According to transition-state theory on rev-vdW-DF2//r2SCAN+rVV10, the reaction MoO2Cl2 → MoO2Cl* + Cl* at a full inhibitor layer of butanethiol (bound by BuSH + F* → C4H9S* + HF; 4.2 per nm²) on a-HfO2 (F coverage: 6.7 nm⁻²) (1.19 nm² surface unit cell, gas-phase pressure of 10 Pa) (remark: not checked against measurements; from a constrained structure, not a true saddle; one patch of a glass that a learned potential made; other bonds change too; the product can fall back, so it assumes a further step that takes 1 s; the slab has a lower form; with estimated vibrations) has a log10 of the site-normalised net rate (s⁻¹) at 250 °C, parallel reactions not considered of -14.4, a log10 of the site-normalised net rate (s⁻¹) at 400 °C, parallel reactions not considered of -14.2 and a log10 of the site-normalised net rate (s⁻¹) at 550 °C, parallel reactions not considered of -14.0. At the r2SCAN+rVV10 level, the reaction Ru(tmm)(CO)3 → Ru(tmm)(CO)2* + CO (Ru(tmm)(CO)3 = tricarbonyl(trimethylenemethane)ruthenium) at a full inhibitor layer of butylphosphonic acid (bound by BuPO3H2 + OH* → PC4H10O3* + H2O; 3.4 per nm²) on a-MoO3 with 4.1 OH/nm² (Mo native oxide model) (1.46 nm² supercell) (remark: not checked against measurements; from a constrained structure, not a true saddle; one patch of a glass that a learned potential made) shows a TS energy relative to separated reactants of 1.76 eV, a reaction barrier from the adsorbed state of 2.30 eV and a ΔE_TS = E_TS(with inhibitor) − E_TS(without inhibitor), best site on each surface of 0.97 eV. At the rev-vdW-DF2//r2SCAN+rVV10 level, bis(ethylcyclopentadienyl)ruthenium adsorbed on a full inhibitor layer of isopropanol (bound by iPrOH → C3H7O* + ½ H2; 3.4 per nm²), less one molecule per cell, on clean Cu(111) surface (1.48 nm² supercell) (remark: not checked against measurements) shows an adsorption energy for molecular (undissociated) adsorption, negative if favourable of -0.83 eV. At the transition-state theory on r2SCAN+rVV10 level, the reaction [CH3O]* + Mo(CO)6 → [CH3O]Mo(CO)5* + CO at a full inhibitor layer of trimethoxy(phenyl)silane (bound by SiPh(OMe)3 → SiC8H11O2* + CH3O*; 1.1 per nm²) on bare TiN(100) surface (1.78 nm² surface unit cell, gas-phase pressure of 10 Pa) (remark: not checked against measurements; an unconfirmed saddle; the separated products may be too high; with estimated vibrations) shows a log10 of the site-normalised net rate (s⁻¹) at 150 °C, parallel reactions not considered of -7.7, a log10 of the site-normalised net rate (s⁻¹) at 250 °C, parallel reactions not considered of -6.6 and a log10 of the site-normalised net rate (s⁻¹) at 350 °C, parallel reactions not considered of -5.8. According to RPBE//r2SCAN+rVV10, the reaction Ru(EtCp)2 → C14H17Ru* + H* (by C-H scission, on the surface's metal atoms; Ru(EtCp)2 = bis(ethylcyclopentadienyl)ruthenium) on W(110), with half a layer of O in threefold hollows (2×1) (1.13 nm² cell) (remark: not checked against measurements) has an energy change of reaction from isolated reactants to adsorbed products of 0.94 eV. At the rev-vdW-DF2//r2SCAN+rVV10 level, the reaction CoCp2 → C10H9Co* + H* (by C-H scission; CoCp2 = bis(cyclopentadienyl)cobalt) at a full inhibitor layer of bis(dimethylamino)dimethylsilane (bound by SiMe2(NMe2)2 → SiC6H17N2* + ½ H2; 1.9 per nm²), less one molecule per cell, on clean Ru(0001) surface (1.57 nm² supercell) (remark: not checked against measurements) shows a TS energy relative to separated reactants of -0.94 eV, a reaction barrier from the adsorbed state of 0.16 eV, a ΔE_TS = E_TS(with inhibitor) − E_TS(without inhibitor), best site on each surface of 0.50 eV and an energy change of reaction from isolated reactants to adsorbed products of -1.79 eV. According to optB88-vdW//r2SCAN+rVV10, the reaction Si-H* + MoCl5 → Si-MoCl4* + HCl on OH/H-terminated Si(100)-(2×1) (one of each per dimer, all OH on the same side of the dimer row) (1.18 nm² supercell) (remark: not checked against measurements) has an energy change of reaction from isolated reactants to adsorbed products of -0.48 eV and a reaction energy from the separated reactants to the separated products of -0.53 eV. At the r2SCAN+rVV10 level, the reaction Si-H* + Ru(dmbd)(CO)3 → Si-Ru(CO)3(dmbd·H)* (Ru(dmbd)(CO)3 = tricarbonyl(2,3-dimethylbutadiene)ruthenium) on Si-H/NH-terminated β-Si3N4(0001) (6.0 and 6.0 nm⁻², respectively) (1.50 nm² supercell) (remark: this method missed its lab check on barriers) shows a reaction barrier from the adsorbed state of 2.03 eV and a TS energy relative to separated reactants of 1.40 eV. At the r2SCAN+rVV10 level, H2 adsorbed on amorphous Al2O3 with 7.2 OH per nm², carrying the product of O-H* + RuCpEt(CO)2 → O-RuEt(CO)2* + CpH (1.11 nm² cell) (remark: one patch of a glass that a learned potential made; the precursor's own reaction is doubtful; the slab has a lower form) shows a shortest H(molecule)–H(surface) distance of 2.35 Å and a net molecular charge in the adsorbed state (Bader partitioning) of 0.00 e. At the r2SCAN+rVV10 level, the reaction [C6H6N]* + MoO2Cl2 → Cl* + [C6H6N]MoO2Cl at a full inhibitor layer of aniline (bound by aniline → C6H6N* + ½ H2; 3.9 per nm²), less one molecule per cell, on (110) face of molybdenum with a half monolayer of atomic oxygen adsorbed in threefold hollow positions (2×1 periodicity) (1.82 nm² supercell) (remark: not checked against measurements) shows a reaction energy from the separated reactants to the separated products of 0.44 eV. According to r2SCAN+rVV10, hydridodimethylaluminium adsorbed on a-SiO2 with an OH site density of 4.1 sites/nm² (1.45 nm² supercell) (remark: one patch of a glass that a learned potential made; the slab has a lower form) has a d(Al_ads–O_surf), shortest of 1.94 Å, a maximum Al-H bond elongation upon adsorption of 4 % and a net molecular charge in the adsorbed state (Bader partitioning) of 0.09 e. According to transition-state theory on HSE06-D3(BJ)//r2SCAN+rVV10, H2 adsorbed on Mo(C6H6)2-dosed a-Ta2O5, 4.7 OH/nm², i.e. O-H* + Mo(C6H6)2 → O-Mo(C6H6)(C6H6·H)* (1.27 nm² surface unit cell, gas-phase pressure of 10 Pa) (remark: not checked against measurements; one patch of a glass that a learned potential made; the slab has a lower form) has a log10 of the equilibrium site occupancy (fraction of sites) by the intact molecule at 250 °C, neglecting reactions of -7.3. According to r2SCAN+rVV10, the reaction Ru(acac)3 → C15H20O6Ru* + H* (by C-H scission, on the surface's metal atoms; Ru(acac)3 = tris(acetylacetonato)ruthenium) on bare cubic TaN(100), distorted (1.54 nm² cell) (remark: crowded by its periodic images; the ideal slab's distortion is peculiar to this cell) has a transition-state Bader charge of the reacting C atom of -0.02 e and a transition-state Bader charge of the reacting H atom of -0.30 e. According to transition-state theory on r2SCAN+rVV10, (2,4-dimethylpentadienyl)(ethylcyclopentadienyl)ruthenium adsorbed on hydroxylated monoclinic ZrO2 (-111) surface with a bridging OH density of 4.5 nm⁻² (1.33 nm² supercell) (remark: not checked against measurements) has an Arrhenius activation energy for molecular desorption (250 °C) of 0.94 eV, a log10(ν_des / s⁻¹) for desorption of the intact molecule at 250 °C of 18.1, a log10(k_des/s⁻¹) for molecular desorption at 150 °C of 7.0, a log10(k_des/s⁻¹) for molecular desorption at 250 °C of 9.1, a log10(k_des/s⁻¹) for molecular desorption at 350 °C of 10.5 and a log10(k_des/s⁻¹) for molecular desorption at 450 °C of 11.6. According to rev-vdW-DF2//r2SCAN+rVV10, the reaction MoO2Cl2 → MoO2Cl* + Cl* at a full inhibitor layer of bis(dimethylamino)dimethylsilane (bound by SiMe2(NMe2)2 → SiC4H12N* + C2H6N*; 1.3 per nm²) on bare C54 TiSi2(001) surface (1.57 nm² supercell) (remark: not checked against measurements; the slab has a lower form) has an energy change of reaction from isolated reactants to adsorbed products of -5.19 eV. According to transition-state theory on r2SCAN+rVV10, the reaction Ge-H* + MoCl5 → Ge-MoCl4* + HCl on Si0.5Ge0.5(100)-(2×1), with one H on each dimer atom (1.22 nm² cell, gas at 10 Pa) (remark: this method missed its lab check on sticking probabilities; one random arrangement of the alloy) has an activation energy of the reaction from the adsorbed state, from the local Arrhenius slope at 250 °C of 0.52 eV, a log10 A (s⁻¹), reaction from the adsorbed state, 250 °C of 12.4, a log10 of the rate constant from the adsorbed state in s⁻¹ at 250 °C of 7.4, a log10 of the reverse rate constant in s⁻¹ at 250 °C of 8.5 and a log10 of the fraction of impinging molecules that react at 250 °C of -2.1. At the r2SCAN+rVV10 level, the reaction CoCp2 → C10H9Co* + H* (by C-H scission; CoCp2 = bis(cyclopentadienyl)cobalt) at a full inhibitor layer of butanethiol (bound by BuSH → C4H9S* + ½ H2; 6.1 per nm²), less one molecule per cell, on clean Co(0001) surface (1.47 nm² supercell) (remark: not checked against measurements; a higher saddle may lie on the way; an unconfirmed saddle) shows a TS energy relative to separated reactants of 0.81 eV, a reaction barrier from the adsorbed state of 1.34 eV and a ΔE_TS = E_TS(with inhibitor) − E_TS(without inhibitor), best site on each surface of 1.81 eV. According to transition-state theory on r2SCAN+rVV10, the reaction Mo(CO)5* + H2 → Mo(CO)5(H2) (which leaves the surface) on wurtzite CoO(0001) with 5.7 bridging OH per nm² (a model of cobalt's native oxide), carrying the product of Mo(CO)6 → Mo(CO)5* + CO (1.40 nm² surface unit cell, gas-phase pressure of 10 Pa) (remark: not checked against measurements) has a log10 of the site-normalised net rate (s⁻¹) at 150 °C, parallel reactions not considered of -5.5, a log10 of the site-normalised net rate (s⁻¹) at 250 °C, parallel reactions not considered of -3.8, a log10 of the site-normalised net rate (s⁻¹) at 350 °C, parallel reactions not considered of -2.6 and a log10 of the site-normalised net rate (s⁻¹) at 450 °C, parallel reactions not considered of -1.7.